Al3P2As (#25) / PET-OMAD-S (machine-learned potential) / V/N 21.2 Å³/atom
Ga2BP3 (#36), uniaxially strained by +1.5% along [010] / MS0 / E_strained − E_unstrained 2.610 meV per atom / axial stress under uniaxial loading (tensile positive) 3.024 GPa
Rb2SrMgSb2 (P-4m2) / PET-OMAD-S (machine-learned potential) / Hill-averaged shear modulus G_H 10.01 GPa / isotropic Young's modulus in the Voigt–Reuss–Hill (VRH) scheme 25.53 GPa / C11 33.03 GPa / C12 12.38 GPa / C13 12.32 GPa / C33 30.47 GPa
GaAl2B2N5 (#44) / DFT (PBEsol) / polycrystalline transverse sound velocity 6.218 km s⁻¹ / elastic Debye temperature θ_D 1001 K
NbMoB2 (Amm2) / PET-OMAD-S (machine-learned potential) / B_0 252 GPa
c-boron monoarsenide, +2% biaxial strain parallel to (110), zero out-of-plane strain / r2SCAN meta-GGA / lowest ω_opt(Γ) (< 0 if imaginary) 660.8 cm-1
Pd5InSe (#123) / HSE06 hybrid DFT (remark: doubtful: it includes the strain energy of another functional's geometry) / E_form -0.56 eV/atom
MgAgP (#129) / HSE06 hybrid DFT / calculated minimum direct band gap 0.225 eV
Bi2WO6 (bismuth tungsten oxide) (#41), at 4 GPa / r2SCAN meta-GGA (remark: doubtful: two programs disagree under PBEsol) / shortest W–neighbor distance in the first coordination shell 1.797 Å
AuAg (#164) / r2SCAN meta-GGA / V/N 17.4 Å³/atom
TaVWRu (P4mm) / rVV10 / mean density of states in a window of roughly ±0.2 eV centred on E_F 0.551 states/eV per atom / average band velocity magnitude at E_F 3.104 10⁵ m/s
Ga3B2As5 (#160) / DFT (PBEsol) / lowest ω_opt(Γ) (< 0 if imaginary) 47.53 cm-1